DFT results

## Sn$_{4}$CdTe$_{5}$ [I4, #79], (110)-oriented surface, 13.9 Å thin film
HSE06 results
remark: doubtful: it includes the strain energy of another functional's geometry
surface energy: 0.2 J/m²

## SnGa$_{3}$Pd [P2$_{1}$/m, #11], (010)-oriented surface, 3.9 Å thin film
PET-MAD-S 1.6 (machine-learned potential) results
surface energy: 0.6 J/m²

## NiRu$_{4}$ [Immm, #71], (010)-oriented surface, 3.7 Å thin film
HSE06 results
remark: doubtful: it includes the strain energy of another functional's geometry
surface energy: 3.1 J/m²

## Ni$_{7}$Nb$_{2}$ [C2/m, #12], (001)-oriented surface, 17.6 Å thin film
HSE06 results
remark: doubtful: it includes the strain energy of another functional's geometry
surface energy: 2.5 J/m²

## Al$_{3}$Rh$_{2}$Nb [P4/mmm, #123], (110)-oriented surface, 10.4 Å thin film
HSE06 results
remark: doubtful: it includes the strain energy of another functional's geometry
surface energy: 2.1 J/m²

## WVGeSi$_{3}$ [P4mm, #99], (110)-oriented surface, 9.0 Å thin film
LDA results
remark: doubtful: it includes the strain energy of another functional's geometry
surface energy: 2.4 J/m²

## Ag$_{3}$SF$_{2}$ [Immm, #71], (010)-oriented surface, 9.8 Å thin film
optB88-vdW results
remark: doubtful: it includes the strain energy of another functional's geometry
surface energy: 0.5 J/m²

## ZrCoSi [P4/nmm], (100) surface, 9.3 Å film
HSE06 results
remark: doubtful: it includes the strain energy of another functional's geometry
surface energy: 2.6 J/m²

## Mg3HfNi4 [P4/mmm], (110) surface, 4.3 Å film
r2SCAN results
surface energy: 1.3 J/m²

## HgZn4Te5 [I-4m2], (100) surface, 6.5 Å film
PBEsol results
surface energy: 0.3 J/m²

## Sn$_{2}$AuLi$_{2}$ [I4$_{1}$/amd, #141], (001)-oriented surface, 19.6 Å thin film
PET-OMAD-S (machine-learned potential) results
surface energy: 0.9 J/m²

## Zn$_{4}$Rh$_{5}$Si [P4/mmm, #123], (110)-oriented surface, 8.3 Å thin film
HSE06 results
remark: doubtful: it includes the strain energy of another functional's geometry
surface energy: 1.8 J/m²

## Al$_{2}$BaGe$_{2}$ [I4/mmm, #139], (101)-oriented surface, 4.0 Å thin film
SevenNet-l3i5 (machine-learned potential) results
surface energy: 0.6 J/m²

## Hf$_{4}$C$_{2}$AsTe [P$\bar{6}$m2, #187], (11$\bar{2}$0)-oriented surface, 3.4 Å thin film
r2SCAN results
surface energy: 1.4 J/m²

## Al3B2P4As [Cm], (010) surface, 5.3 Å film
r2SCAN results
surface energy: 1.0 J/m²

## Ag$_{2}$Ca$_{4}$Sr [P2$_{1}$/m, #11], (100)-oriented surface, 7.7 Å thin film
r2SCAN results
surface energy: 0.6 J/m²